Calculated properties

Task: estimate the a collision-limit estimate on ωB97M-V//PBE0-D3(BJ) with Lindemann falloff result for the gas-phase reaction NbBr3 → NbBr2 + Br (remark: not checked against measurements).
Answer: common logarithm of an upper bound to k in s⁻¹ at 300 °C, N2 bath gas at 100 Pa -17.8

Task: estimate the PBEsol + a wind-force scattering model result for the jump of one solute Cr atom into a neighboring Nb vacancy in Nb (Im-3m) (2.86 Å jump with fractional vector 0.5, 0.5, 0.5) (remark: the same calculation in r2SCAN missed its lab check; its sign is often wrong in transition metals).
Answer: K (= Z*w·ρ, j ∥ jump direction, negative along the electron flow) 67 micro-ohm cm